Calculated properties

gaseous MoBr(CO)3⁺, triplet, cation of: bromotricarbonylmolybdenum by ωB97M-V//ωB97X-D3(BJ) (remark: the singlet is spin-contaminated, so the true gap is probably about twice this) => relative electronic energy of the singlet (triplet = 0) 0.23 eV
diamond-cubic Ge, N_Ge-Sb_Ge pair, trigonal C_3v center with net charge 0, cell parameters taken from experiment by RPBE => mean N–Ge distance over 3 neighbors of the defect N atom in a 64-site cell with one k-point 1.966 Å
silicon (100) surface (2×1) whose dimers each carry one hydrogen atom and one OH group, with all the groups on the same side of the row, surface Si atom (bonded to O and 2 Si, and to O of the adsorbate; 1.5 Å below the adsorbate-free surface's top heavy atom) beside reacted N2O (split into N2 (with no bond to the surface) and O (on Si)), coverage = 0.85/nm2 by r2SCAN+rVV10 (remark: other products may be lower) => r(Si-O) 1.65 Å, Si-Si bond distance 2.35 Å, surface–adsorbate Si–O bond length 1.65 Å
bixbyite In2O3 (Ia-3), C on O's site next to C on O's site, charge +2 by r2SCAN meta-GGA (remark: such values missed their lab check, which had only other elements) => In 3d initial-state CLS (binding-energy scale, perfect-crystal reference) of one atom at a distance of 2.2 Å from the defect centre 1.27 eV, In 3d ΔBE (initial state, defective minus perfect crystal, 2-atom average at 2.8 Å from the defect center) 0.89 eV, In 3d ΔBE (initial state, defective minus perfect crystal, 2-atom average at 2.9 Å from the defect center) 0.92 eV, In 3d ΔBE (initial state, defective minus perfect crystal, 2-atom average at 3.8 Å from the defect center) 0.95 eV
C (Fd-3m), Na on C's site, in its lowest form at each charge by HSE06 hybrid DFT (remark: the spin is unsure) => thermodynamic transition level ε(0/-1) relative to the valence band maximum at a hydrostatic volumetric strain of -1.5% 3.323 eV, thermodynamic transition level ε(0/-1) relative to the valence band maximum at a hydrostatic volumetric strain of +1.5% 3.303 eV, charge transition level ε(0/-1) relative to the VBM at -2% biaxial strain in the (001) plane, most favorable defect orientation 3.142 eV, charge transition level ε(0/-1) relative to the VBM at +2% biaxial strain in the (001) plane, most favorable defect orientation 2.979 eV, ε(0/-1) − E_VBM for the lowest-energy orientation under [110] uniaxial stress at -1% strain 3.266 eV, ε(0/-1) − E_VBM for the lowest-energy orientation under [110] uniaxial stress at +1% strain 3.239 eV
Hf(NH)Br2* → Hf(NH)Br* + Br* on Hf/N-terminated HfN(100) by harmonic transition-state theory on r2SCAN+rVV10//rev-vdW-DF2 (remark: the same calculation in rev-vdW-DF2 missed its lab check on barriers; the program warned about an electronic state) => log10 of the forward rate constant in s⁻¹ at 200 °C 8.7, log10 of the forward rate constant in s⁻¹ at 300 °C 9.4, log10 of the forward rate constant in s⁻¹ at 400 °C 9.8, 300 °C reverse rate constant per site at unit coverages, log10(k/s⁻¹) 7.6
gas-phase reaction Hf(OMe)3(OEt) → HfH(OMe)3 + MeCHO by transition-state theory on ωB97M-V (remark: not checked against measurements; the saddle lies below the separated products) => decadic logarithm of k∞ in s⁻¹ at a temperature of 200 °C -9.0, decadic logarithm of k∞ in s⁻¹ at a temperature of 300 °C -5.0, decadic logarithm of k∞ in s⁻¹ at a temperature of 400 °C -2.2
gas-phase reaction Al(CH3CH(CH2)CH3)2(acac) → AlH(CH3CH(CH2)CH3)(acac) + CH3C(CH2)CH3, acac: acetylacetonate by ωB97M(2)//PBE0-D3(BJ) (remark: the same calculation in ωB97M-V missed its lab check) => enthalpy of reaction at 298 K 106.9 kJ mol⁻¹
Al in place of Hf paired with a vacancy of O at the head-to-tail 90° domain wall on (011) in polar orthorhombic (Pca21) HfO2, a twin that exchanges b and c, by the operation (a,c,b), charge +1, defect at (0, 0, 0) and (0.25, -0.25, -0.25) of the non-polar parent's cell, 3-fold O site, one defect per 74 Å² of wall by r2SCAN on r2SCAN+rVV10 geometries (remark: not checked against measurements; the periodic cell distorts the wall's potential step; the wall slides freely from some places; uncorrected for its images' field, which can attract the wall) => E_bind (defect–wall, positive when attractive) 0.857 eV
NH2NH on Cl/Rh(111) at an Cl precoverage of 4.0 atoms/nm², surface cell area 1.01 nm² by RPBE//rev-vdW-DF2 (remark: the same calculation in rev-vdW-DF2 missed its lab check on clean surfaces) => energy of formation from NH3(g) and H2(g) 1.70 eV, ΔE_ads relative to the clean surface (positive = weaker adsorption) 0.20 eV
cleavage of the Si–C bond in SiF3-CH3, a molecular model of low-k organosilicate glass, by the OH⁻ ion in water, no further explicit waters, etchant at 1 mol/L, associative path by DLPNO-CCSD(T)/CBS//B3LYP-D4 plus ωB97M-V/SMD solvation (remark: this method missed its lab check; with so few waters the separated reactants lie too high, so the etchant seems too reactive) => G_rel of the reactant complex (RC) at 25 °C, with the infinitely separated reactants set to zero 19.0 kJ mol⁻¹, activation free energy from the separated reactants to the first transition state (Si–O bond formation) at 25 °C 27.1 kJ mol⁻¹, Gibbs free energy of the intermediate (adduct) relative to the separated reactants at 25 °C -96.4 kJ mol⁻¹, Gibbs free energy of TS2 (Si–C bond cleavage with H transfer) relative to the separated reactants at 25 °C 57.1 kJ mol⁻¹, ΔG(separated reactants → product complex) at 25 °C -162.7 kJ mol⁻¹
bare Ru(0001) slab, reaction HfCl4 → HfCl3* + Cl* at a full inhibitor layer of diethyl disulfide (bound by Et2S2 → 2 C2H5S*; 2.5 per nm²), less one molecule per cell,, 1.57 nm² supercell by optB88-vdW//r2SCAN+rVV10 (remark: not checked against measurements; the inhibitors move aside, over an unknown barrier) => energy of the adsorbed products relative to the separated reactants -2.68 eV
reaction Ti(N(CH3)2)2Cl2(g) + 3/2 [AlI3]2(g) + 7/2 H2(g) → TiAl(s) + 2 AlCl(g) + 2 CH3NCH2(g) + 9 HI(g) by r2SCAN+rVV10//rev-vdW-DF2 (remark: this method missed its lab check, putting depositions too far uphill) => electronic energy change of the reaction, ΔE 17.50 eV, reaction free energy at 200 °C with each gas at 1 bar 11.82 eV, reaction free energy at 300 °C with each gas at 1 bar 10.80 eV, reaction free energy at 400 °C with each gas at 1 bar 9.78 eV
gaseous IrO2(OH), name: hydroxodioxoiridium by ωB97M-V//ωB97X-D3(BJ) (remark: not checked against measurements) => EA (adiabatic) 2.36 eV
the gas-phase dissociation CaMe2 → CaMe + CH3 by CCSD(T)//ωB97X-D3(BJ) (remark: not checked against measurements) => bond dissociation energy D_0 2.19 eV
dissociative electron attachment to gas-phase Co(SiCl3)(CO) forming SiCl3⁻ and Co(CO) by ωB97M-V//ωB97X-D3(BJ) (remark: not checked against measurements; spin-contaminated) => thermochemical threshold E_th(0 K) 0.10 eV